Simulation summary

At the r2SCAN level, a free-standing (100) slab, 1.68 nm thick, of PdSi (palladium monosilicide) (Pnma, #62) (24 atomic layers thick, Si surface and Pd subsurface layers 0.97 Å apart on each side before relaxation, [010] transport at 300 K, resolved by projection onto atom-centered spheres) shows a fraction of the ballistic conductance carried by layer 7 from the top (Pd) of 5.8 %, a fraction of the ballistic conductance carried by layer 8 from the top (Si) of 1.9 %, a fraction of the ballistic conductance carried by layer 9 from the top (Si) of 2.0 %, a fraction of the ballistic conductance carried by layer 10 from the top (Pd) of 5.2 %, a fraction of the ballistic conductance carried by layer 11 from the top (Pd) of 5.0 % and a fraction of the ballistic conductance carried by layer 12 from the top (Si) of 2.1 %.